DFT results

[r2SCAN meta-GGA] tetragonal AuO2 (No. 141): average volume per atom = 13.7 Å³/atom
[r2SCAN meta-GGA] trigonal Ti2CN (No. 156): average volume per atom = 9.8 Å³/atom
[DFT (PBE)] cubic Co3N4 (No. 216), at the lattice parameters of Co3O4 (remark: doubtful): calculated band-gap energy = 0.00 eV
[DFT (PBEsol)] trigonal ZnAl2CGe (No. 156), external pressure of 16 GPa: density of states within about 0.2 eV of the Fermi energy = 0.319 states/eV per atom